First-principles data

KTbO2 in R-3m was studied in r²SCANh, where its electronic permittivity equals 3.28, its lowest optical vibration at Γ equals 101 cm⁻¹ and its highest vibration at Γ, with the longitudinal shift equals 528 cm⁻¹.
RaSr3Zr4O12 in P4/mmm, #123 was studied in r²SCANh, where its electronic permittivity equals 4.11, its lowest optical vibration at Γ equals -50 cm⁻¹ and its highest vibration at Γ, with the longitudinal shift equals 801 cm⁻¹.
Within PBEsol+U, on the structure from r²SCAN+U, In3VO6 in R-3 is found to have an electronic permittivity of 5.30.
Within DFT-r2SCAN, CoAl3O6 in R3, #146 is found to have an electronic permittivity of 4.14, a lowest optical vibration at Γ of 312 cm⁻¹, a highest vibration at Γ, with the longitudinal shift of 839 cm⁻¹ and a mean frequency of the polar vibrations of 495 cm⁻¹.